crystal; space group; system; functional; remark; result
GeBi4Te7; P-3m1; -1.5% uniaxial strain along [1-100]; GFN1-xTB (tight binding); -; lowest zone-center optical phonon frequency (negative if imaginary) -151.2 1/cm
Cd1 Hg1 S2; P4̄m2; +1% uniaxial strain along [110]; DFT (PBEsol); -; lowest zone-center optical phonon frequency (negative if imaginary) 34.28 1/cm
YSc2InN4; I4/mmm; -; DFT (PBEsol); doubtful: two programs disagree under PBEsol; lowest zone-center optical phonon frequency (negative if imaginary) 116.3 1/cm
Pt8GeSi7; Pm; -; SevenNet-l3i5 (machine-learned potential); -; lowest zone-center optical phonon frequency (negative if imaginary) -40.77 1/cm
wurtzite zinc monoxide; -; +1.5% biaxial strain in the (0001) plane; DFT (PBEsol); -; lowest zone-center optical phonon frequency (negative if imaginary) 91.48 1/cm
caesium hexafluorobismuthate (CsBiF₆); R3̄; -0.5% biaxial strain in the (0001) plane; DFT (PBE); -; "lowest zone-center optical phonon frequency (negative if imaginary) 48.86 1/cm; average high-frequency dielectric constant 2.210; orientationally averaged refractive index in the long-wavelength limit 1.486; refractive index difference n_e − n_o 0.008"
Cd2 Mg1 O4 Zn1; P3m1; -; SevenNet-0 (machine-learned potential); -; lowest zone-center optical phonon frequency (negative if imaginary) 39.45 1/cm
Al1 Ga1 N3 Sc1; P3m1; -; PET-OMAD-S (machine-learned potential); -; lowest zone-center optical phonon frequency (negative if imaginary) 140.5 1/cm
N3 Na1 Si2; Cmc2₁; -0.8% uniaxial strain along [010]; DFT (PBEsol); -; "lowest zone-center optical phonon frequency (negative if imaginary) 198.9 1/cm; average high-frequency dielectric constant 4.201; orientationally averaged refractive index in the long-wavelength limit 2.050"
B20 cobalt monogermanide; -; -; vdW-DF; -; lowest zone-center optical phonon frequency (negative if imaginary) 129.6 1/cm
Cd1 S1 Se1 Zn1; P3m1; -2.4% uniaxial strain along [0001]; DFT (r2SCAN); -; lowest zone-center optical phonon frequency (negative if imaginary) 43.87 1/cm
GeO2; C2221; -; DFT (PBEsol); -; lowest zone-center optical phonon frequency (negative if imaginary) -65.22 1/cm
As1 Ca1 Nb1 O6; P312; on the lattice of PbNbAsO6; DFT (PBE); -; "lowest zone-center optical phonon frequency (negative if imaginary) 24.54 1/cm; average high-frequency dielectric constant 4.192; orientationally averaged refractive index in the long-wavelength limit 2.047; refractive index difference n_e − n_o -0.414"
Co7 Fe3; Amm2; -; EAM (force field); -; lowest zone-center optical phonon frequency (negative if imaginary) 59.98 1/cm
Ba1 N3 Sn1; Pm3̄m; at 3 GPa; PET-MAD-S 1.6 (machine-learned potential); -; lowest zone-center optical phonon frequency (negative if imaginary) 131.8 1/cm
NiI2; -; sheet; PET-OMat-S (machine-learned potential); not the ground state; lowest zone-center optical phonon frequency (negative if imaginary) 68.20 1/cm